{"formula": "Sc2VMoGa2", "sg": "P-4m2", "xc": "LDA", "atomic volume [Å^3/atom]": 16.7}
{"formula": "WTa3 intermetallic", "sg": "Cmmm", "xc": "EAM (force field)", "atomic volume [Å^3/atom]": 17.4}
{"formula": "Ta4Ni2S7O5", "sg": "Amm2", "xc": "HSE", "remark": "doubtful", "atomic volume [Å^3/atom]": 19.5}
{"formula": "InGa", "sg": "P21/m", "xc": "GGA-PBEsol", "atomic volume [Å^3/atom]": 21.8}
{"formula": "Sr2Zn intermetallic", "sg": "I4/mmm", "xc": "LDA", "atomic volume [Å^3/atom]": 33.5}
{"formula": "In4PAsSb2", "sg": "R3m", "case": "at 1.5 GPa", "xc": "GGA-PBEsol", "atomic volume [Å^3/atom]": 29.7}
{"formula": "SnSiGe2", "sg": "Pmm2", "case": "at 3 GPa", "xc": "HSE", "atomic volume [Å^3/atom]": 23.9}
{"formula": "Cd3SnSe4 (cadmium tin selenide)", "sg": "I-42m", "case": "-2% uniaxial strain along [100]", "xc": "mBEEF", "atomic volume [Å^3/atom]": 31.4}
{"formula": "ZnPb3Se3Te", "sg": "R3m", "xc": "GGA-PBEsol", "atomic volume [Å^3/atom]": 26.8}
{"formula": "BaSrAgBi", "sg": "F-43m", "xc": "HSE", "atomic volume [Å^3/atom]": 35.2}
{"formula": "Pd5Hg", "sg": "C2/m", "xc": "HISS", "atomic volume [Å^3/atom]": 15.7}
{"formula": "FrK4Br5 (francium potassium bromide)", "sg": "Immm", "xc": "HSE", "atomic volume [Å^3/atom]": 40.5}